Calculated properties

Q: What does PBEsol give for a tungsten-for-palladium substitution in 1T-PdTe2 (1 in 9) (remark: doubtful: a missing or small moment may come from starting with too little spin, or none)?
A: The density of states N(E) averaged over approximately E_F ± 0.4 eV is 0.550 states/eV per atom.

Task: estimate the r2SCAN+SOC result for S substituting for P (site 1 of 2) in LaYIr2P2O2 (P4mm) (1 in 8).
Answer: density of states N(E) averaged over approximately E_F ± 0.4 eV 0.214 states/eV per atom

Task: estimate the optB88-vdW result for a neutral palladium vacancy (site 2 of 4) in Ag2Pd9Mo (P4/mmm) (24-atom cell).
Answer: density of states N(E) averaged over approximately E_F ± 0.4 eV 0.950 states/eV per atom

Q: What does HSE06 give for an arsenic-for-germanium substitution (site 1 of 3) in RhNi3La2Ge4 (C222) (1 in 12)?
A: The density of states N(E) averaged over approximately E_F ± 0.4 eV is 0.468 states/eV per atom.

Task: estimate the PBEsol result for ZnIrMg4 (I4/m).
Answer: density of states N(E) averaged over approximately E_F ± 0.4 eV 0.430 states/eV per atom

Task: estimate the HISS result for Mo2VNb (Fm-3m).
Answer: density of states N(E) averaged over approximately E_F ± 0.4 eV 0.589 states/eV per atom

Task: estimate the PBEsol result for Cu substituting for Co in MnCo2Ge (Fm-3m) (1 in 16).
Answer: density of states N(E) averaged over approximately E_F ± 0.4 eV 0.469 states/eV per atom, spin polarization ratio near the Fermi energy 45.37 %, total magnetic moment per cell 38.09 μB and maximum local spin moment 2.996 μB

Task: estimate the HSE12s result for a bromine-for-boron substitution in V3B2 (P4/mbm) (1 in 12).
Answer: density of states N(E) averaged over approximately E_F ± 0.4 eV 0.254 states/eV per atom

Task: estimate the PBEsol result for a neutral C interstitial in Mg3Y3IrZn2 (P31m) (27-atom cell).
Answer: density of states N(E) averaged over approximately E_F ± 0.4 eV 0.812 states/eV per atom

Q: What does optB86b-vdW give for an iridium-for-rhodium substitution in PdPtRhNb (I-4m2) (20% Ir)?
A: The density of states N(E) averaged over approximately E_F ± 0.4 eV is 0.709 states/eV per atom.

Q: What does PBEsol give for Cr4W (I4/m)?
A: The density of states N(E) averaged over approximately E_F ± 0.4 eV is 0.769 states/eV per atom.

Q: What does vdW-DF-cx give for PdNi2Co2Si10 (Imm2)?
A: The density of states N(E) averaged over approximately E_F ± 0.4 eV is 0.197 states/eV per atom.